1. Au2AsPO8 [#81]: PBEsol formation energy -1.0 eV per atom
2. NiSr2O3F [#129]: PBEsol formation energy -2.4 eV per atom
3. Na3AsS4 [I-43m]: PBEsol formation energy -0.8 eV per atom
4. Re2S3Se [#160]: r2SCAN (remark: doubtful: it includes the strain energy of another functional's geometry) formation energy -0.3 eV per atom
5. AsIn2AlO6 [R3]: r²SCAN-L (remark: doubtful: it includes the strain energy of another functional's geometry) formation energy -1.9 eV per atom
6. Au2TeS [#36]: MACE-MPA-0 (machine-learned potential) formation energy 0.0 eV per atom
7. SnInCo2Tm [#129]: PBE formation energy -0.2 eV per atom
8. Ni4Co [#166]: r²SCAN-L (remark: doubtful: it includes the strain energy of another functional's geometry) formation energy 0.0 eV per atom
9. In2Sb2Se3Te3 [#10]: r²SCAN+D3(BJ) formation energy -0.3 eV per atom
10. CdIn6Ba2 [#164]: WC formation energy -0.4 eV per atom
11. Zn2CdMgO4 [#65]: RPA@r²SCAN formation energy -1.9 eV per atom
12. Sn4Zn2Ba3 [#12]: BEEF-vdW (remark: doubtful: it includes the strain energy of another functional's geometry) formation energy -0.6 eV per atom
13. Pt9Zr2Mg [#123]: PBEsol formation energy -0.9 eV per atom
14. CuNiLa2Ge4 [#38]: LDA (remark: doubtful: it includes the strain energy of another functional's geometry) formation energy -0.8 eV per atom
15. Nb5Se4 [#87]: AM05 (remark: doubtful: it includes the strain energy of another functional's geometry) formation energy -0.7 eV per atom
16. SnSi3C2Ge2 [#115]: HSE06 (remark: doubtful: it includes the strain energy of another functional's geometry) formation energy 0.1 eV per atom